First-principles data

- Na₂Tl₂Se₃ (space group C2/m, monoclinic): r2SCAN+rVV10 electron effective mass at 21° from c* 0.19 m_0, effective electron mass in the b direction 1.0 m_0, effective mass mn* for electrons 3° away from [101̄] 2.2 m_0
- Cr₃Sb(PO₄)₄ (space group Pm, monoclinic): r2SCAN+U magnetisation μ0M 0.38 T
- Zr₃Ta₃FeGa₂ (space group P6̄2m, hexagonal): DFT-r2SCAN hyperbolic bandwidth 0.00 eV, mean ε2 over 800–2500 nm (interband only, no Drude term) 33
- ScMgAuIn (space group F4̄3m, cubic): DFT-r2SCAN In 5p PDOS per atom integrated over occupied states 3.0, In 5p-band center vs. EF (occupied states) -2.79 eV
- Ag₅GeTe₆ (space group C2/m, monoclinic): r2SCAN+rVV10 principal EFG component Vzz at the Ge site 0.78 ×10²¹ V/m², EFG asymmetry parameter η at the Ge site 0.50, size of the Ge NMR quadrupolar coupling CQ 3.68 MHz, highest-frequency Ge NQR line 0.601 MHz
- Fe₅Rh₄Ir (space group P4/mmm, tetragonal): DFT-r2SCAN Fermi-level DOS including spin-orbit effects 0.80 per eV per atom, cohesive energy per atom with spin-orbit coupling (SOC) 5.26 eV/atom
- Rb₂SrCaF₆ (space group P2₁/c, monoclinic): DFT-r2SCAN Rb 4p PDOS per atom integrated over occupied states 6.0, band center ε_4p − E_VBM of occupied Rb states -6.90 eV, F 2p PDOS per atom integrated over occupied states 5.8, band center ε_2p − E_VBM of occupied F states -0.51 eV
- LaUO₂I₂ (space group P4mm, tetragonal): r2SCAN+rVV10 electron effective mass 1.10 m_0
- Li₄Ni₅O₁₀ (space group P1̄, triclinic): r2SCAN+U ΔEf -1.39 eV/atom
- Sr₄N₂Te (space group Cmcm, orthorhombic): DFT-HSE06 theoretical direct gap Eg^dir 1.36 eV, theoretical band-gap energy (incl. SOC) 1.04 eV, theoretical SOC-corrected minimum direct gap 1.35 eV
- Rb₃Nd₂BiSe₆ (space group C2/m, monoclinic): r2SCAN+rVV10 (remark: 4f levels left out) theoretical direct gap Eg^dir 2.93 eV
- TiNb3(PO4)6 (space group P1): r2SCAN+U electron density-of-states effective mass 6.8 m_0, effective density of states for electrons at T = 300 K 4.5e+20 cm^-3, energy offset of the next same-spin conduction band 0.01 eV, energy of the opposite-spin conduction band minimum above the CBM 0.03 eV, hole DOS mass mdh 14 m_0, effective density of states in the valence band at 300 K 1.3e+21 cm^-3
- CsLi2BaCl5 (space group P4/mmm): r2SCAN+rVV10 V/N 26.3 A^3/atom
- Sb₁₆Se₃ (space group R3̄m, rhombohedral): r2SCAN+rVV10 C11 96.4 GPa, C12 32.2 GPa, C13 26.8 GPa, C33 39.8 GPa, C44 36.4 GPa, C14 18.6 GPa
- Ru2RhAl3 (space group P4/mmm): DFT-r2SCAN mean Bader basin volume V_Bader of Ru 21.7 Å^3, mean Bader basin volume V_Bader of Rh 21.2 Å^3, mean Bader basin volume V_Bader of Al 4.9 Å^3
- CaLaCu3 (space group Cmcm): DFT-r2SCAN V/N 21.9 A^3/atom
- V₄Pd₅Pt₄ (space group I4/m, tetragonal): DFT-r2SCAN V/N 14.6 A^3/atom
- AgSnSbTe₃ (space group P2₁/m, monoclinic): r2SCAN+rVV10 shifted to the HSE06 gap theoretical absorption onset energy minus bandgap 0.34 eV, E_onset (direct absorption, α = 10/μm) 1.16 eV, linear absorption coefficient (direct transitions, 589 nm) 80 per μm, maximum theoretical PV efficiency for a 0.5-micrometer-thick absorber (direct absorption only) 15.0 %
- Ag₂Al (space group P6̄2m, hexagonal): DFT-r2SCAN (remark: metallic, and in good metals electrons carry most of the heat) κel at 300 K from the Wiedemann–Franz relation 100 W/(m K), B/G ratio 2.70, P-wave velocity VP 4.46 km/s, transverse wave speed cT 2.22 km/s, Debye velocity 2.49 km/s, Debye temp. 291 K, κL,min 0.77 W/(m K)
- SrZrZn4 (space group P6/mmm): DFT-r2SCAN ε2^inter(3 eV) 9.2, ε2^inter(5 eV) 6.1
- AgZn₆Ga₈ (space group R3̄, rhombohedral): DFT-r2SCAN density of states at the Fermi level 0.33 per eV per atom
- CrAl5 (space group P6322): DFT-r2SCAN ρλ product along the least favorable axis 29.6 ×10⁻¹⁶ Ω m²
- SrAuZnGe₂ (space group I4̄m2, tetragonal): DFT-r2SCAN plasma frequency 4.95 eV, √⟨v_F²⟩ 9.16 ×10⁵ m/s, resistivity–mean free path product (ρλ) 18.9 ×10⁻¹⁶ Ω m², ωp,min 4.62 eV, maximum plasma frequency 5.11 eV, product of bulk resistivity and mean free path (ρ0λ) along the optimal axis 18.0 ×10⁻¹⁶ Ω m²
- AlAm3O5 (space group I4/mcm): DFT-HSE06 theoretical band gap in one spin channel 6.03 eV